1. a-SiO₂ slab with 4.1 surface OH per nm², (cyclopentadienyl)tris(dimethylamido)hafnium adsorbed on a full inhibitor layer of methanesulfonic acid (bound by MeSO3H + OH* → CH3SO3* + H2O; 3.4 per nm²), 1.45 nm² cell, gas at 10 Pa: transition-state theory on ωB97M-V//r2SCAN+rVV10 (remark: not checked against measurements; one patch of a glass that a learned potential made; the slab has a lower form; with estimated vibrations) log₁₀ of the equilibrium fractional surface coverage of the undissociated molecule at 250 °C, reactions excluded -8.0